| Compound | Symmetry | System | Theory | Remark | Result | expt. |
|---|---|---|---|---|---|---|
| (H3O)PbFe5(HSO4)6(SO4)6 | P1 | - | r²SCAN+U+rVV10 | - | calculated minimum direct band gap 2.05 eV | - |
| orthorhombic BeLi2S2 | Ibam | - | r2SCAN | - | bulk modulus B0 47 GPa | - |
| hexagonal Nb2Si | P6_222 | - | r2SCAN | - | net spin moment 0.00 μB per atom | - |
| monoclinic SnZr2O5 | C2/c | - | HSE06 | - | net spin moment 0.00 μB per atom | - |
| tetragonal ordered PbSnSe1.8S0.2 | P4/m | - | vdW-DF3-opt2 | - | D_calc 7.03 g/cm³; energy relative to the most stable decomposition products 14 meV/atom; D(EF) 0.01 per eV per atom | - |
| cubic Be24Zn7GeTe32 | P-43m | - | r²SCANh | - | formation energy -0.47 eV per atom | - |
| ZnNiF6 | R-3 | (01-12) surface | r²SCAN+rVV10 | - | E_vac − E_VBM (semilocal DFT) 10.20 eV; χ (semilocal DFT) 8.29 eV | - |
| cubic Pb2Rb2O3 | I2_13 | - | r2SCAN | - | mean atomic volume 24.1 Å³/atom | - |
| CrW2Mo2O15 | P-1 | - | r²SCAN+rVV10 | - | bulk modulus B0 43 GPa | - |
| trigonal V2Tl3KO7 | P3 | - | r2SCAN | - | net spin moment 0.00 μB per atom | - |
| trigonal In2Mn6O9 | P-31m | - | r2SCAN | - | mean atomic volume 11.7 Å³/atom | - |
| cubic PtCo3C | Pm-3m | - | r2SCAN | - | bulk modulus B0 229 GPa | - |
| tetragonal GaZn2CuTe4 | I-4 | - | r2SCAN | - | formation energy -0.45 eV per atom | - |
| BaBiInS4 | Pnma | - | r²SCAN+rVV10 | - | net spin moment 0.00 μB per atom | - |
| monoclinic FeSb8B7F64 | Pm | - | r²SCAN+rVV10 | the magnetic order is undecided | maximum local magnetic moment 3.00 Bohr magnetons; saturation magnetisation μ_0M_s 0.03 T; lowest energy among non-FM spin configurations, referenced to FM 0.0 meV per magnetic atom | - |
| cubic RaB6 (111) | Pm-3m | - | r²SCAN+rVV10 | - | surface energy σ 2.04 J/m^2 | - |
| orthorhombic Ga2Nb | Pnma | - | r2SCAN | - | mean atomic volume 16.1 Å³/atom | - |
| orthorhombic ZnBa2SF4 | Amm2 | - | r2SCAN | - | modulus of rigidity (G) 25 GPa; elastic modulus (E) 67 GPa | - |
| tetragonal Pr8O7Br8 | P-4m2 | - | HSE06 | 4f levels left out | calculated bandgap 1.90 eV | - |
| cubic AlCo7 (110) | Fm-3m | - | r2SCAN | - | WF 4.53 eV | - |
| rhombohedral AcSBr | R-3m | - | r2SCAN | - | modulus of rigidity (G) 17 GPa; elastic modulus (E) 43 GPa | - |
| orthorhombic ZnOHF | Pnma | - | r2SCAN | - | calculated bandgap 3.40 eV | ZnOHF (Pna21): optical gap = 3.25 eV (298 K, indirect transition assumed, UV-Vis Tauc plot) |
| triclinic Ta4TlSb11O32 | P1 | - | r2SCAN | - | formation energy -1.91 eV per atom | - |
| orthorhombic ScCu3O6 (021) | Cmmm | - | r²SCAN+U+rVV10 | - | surface energy σ 1.07 J/m^2 | - |
| hexagonal FeScP | P-62m | - | r2SCAN | - | mean atomic volume 14.1 Å³/atom | - |
| YFe11Ga | P4/nmm | - | r2SCAN | - | net spin moment 2.26 μB per atom | - |
| Er2RhSi3 | Fddd | (113) surface | r²SCAN+rVV10 | - | WF 3.64 eV | - |
| rhombohedral Hf2ThN2 (01-12) | R-3m | - | r2SCAN | - | WF 3.48 eV | - |
| trigonal Sc12CsSi2Te12 | P-3m1 | - | r²SCAN+rVV10 | - | D_calc 5.40 g/cm³; energy relative to the most stable decomposition products 59 meV/atom; cohesive energy 4.66 eV per atom; D(EF) 0.46 per eV per atom | - |
| Na6SeS5 | P-62m | (21-30) surface | r²SCAN+rVV10 | - | surface energy σ 0.48 J/m^2 | - |
| Rb4NaVWO4F8 | Cm | (111) surface | r²SCAN+rVV10 | - | surface energy σ 0.44 J/m^2 | - |
| tetragonal AuRb2 | P4_2/mnm | - | r2SCAN | - | modulus of rigidity (G) 2 GPa; elastic modulus (E) 6 GPa | - |